DFT results

| compound | system | theory | remark | result |
|---|---|---|---|---|
| C in place of Si close to the boundary between the SiO2 film and the 4H-SiC(1-100) substrate | a-SiO2 side, 0.3 Å from interface 1, local coordination 1 C + 3 O | HSE06 | one site in one model; one charge is only metastable; this method missed its lab check | +2/0 CTL referenced to the VBM of amorphous SiO2 1.66 eV; CTL (+2/0) depth below the a-SiO2 CBM 5.81 eV; position of the +1/0 charge transition level relative to the valence-band maximum of 4H-SiC -0.55 eV; +1/0 charge-transition level with respect to the 4H-SiC CBM, positive below it 3.69 eV; +1/0 CTL referenced to the VBM of amorphous SiO2 1.60 eV; CTL (+1/0) depth below the a-SiO2 CBM 5.87 eV |
| near-interfacial V_O in an amorphous La2O3/SiO2 bilayer, both layers amorphous | z = 3.3 Å into a-SiO2 (z = 0 at interface 1), bonding neighbors: 2 Si | HSE06 | one site in one model; a metastable level; this method missed its lab check | +1/0 CTL referenced to the VBM of amorphous SiO2 2.29 eV; CTL (+1/0) depth below the a-SiO2 CBM 5.18 eV; 0/-1 CTL referenced to the VBM of amorphous La2O3 4.26 eV; CTL (0/-1) depth below the a-La2O3 CBM 0.47 eV; 0/-1 CTL referenced to the VBM of amorphous SiO2 6.28 eV; CTL (0/-1) depth below the a-SiO2 CBM 1.20 eV |
| O-vacancy defect near the HfO2(100) (orthorhombic)/SiO2 (amorphous) interface | orthorhombic HfO2, 4.5 Å from interface 1, Hf CN = 3 | HSE06 | one site in one model; this method missed its lab check | 0/-2 CTL referenced to the VBM of amorphous SiO2 5.92 eV; CTL (0/-2) depth below the a-SiO2 CBM 1.55 eV |
| V_Ga near the SiO2/GaN interface on the polar faces of GaN | d = 3.3 Å from interface 1 into GaN, (0001) Ga-face of GaN abutting SiO2, NN: 4 N | HSE06 | one site in one model; not converged with the cell's size; this method missed its lab check | -2/-3 CTL referenced to the VBM of amorphous SiO2 3.22 eV; CTL (-2/-3) depth below the a-SiO2 CBM 4.26 eV |